## Rb2CdF2Cl2 (I4/mmm), P = 4.5 GPa
r²SCAN results
calculated band gap: 4.7 eV

## Zr4InSiN2 (P-6m2)
r²SCAN results
calculated band gap: 0.0 eV

## RhPdAg4 (Pmmm)
LDA results
calculated band gap: 0.0 eV

## InAl2NSb2 (Cm)
HISS results
calculated band gap: 0.0 eV

## Cs2NaCaF6 (Fm-3m), P = 6 GPa
vdW-DF2 results
calculated band gap: 0.0 eV

## AgCuGa2O4 (P-6m2), -2.4% biaxial strain in the (0001) plane
r²SCANh results
calculated band gap: 1.5 eV

## Mg2Zn4SSe2Te3 (Pm)
r²SCAN-L results
calculated band gap: 1.4 eV

## Cs2LiIrCl6 (Fm-3m)
HSE06 results
calculated band gap: 3.0 eV